Calculated properties

An ordered alloy with Y on 1 of 6 Al sites in AlN (space group P63mc) (wurtzite structure, neutral Al5YN6 cell of symmetry P31m, in shear on (10-10) along [-12-10], other stresses relaxed) was studied in r2SCAN, where its distance between the Al-N neighbours that the load stretches most (at 17.5% shear strain) equals 1.922 Å, its distance between the Al-N neighbours that the load stretches most (at 21% shear strain) equals 1.942 Å, its distance between the Al-N neighbours that the load stretches most (at 24.5% shear strain) equals 1.962 Å, its distance between the Al-N neighbours that the load stretches most (at 28% shear strain) equals 1.984 Å and its distance between the Al-N neighbours that the load stretches most (at 31.5% shear strain) equals 2.006 Å.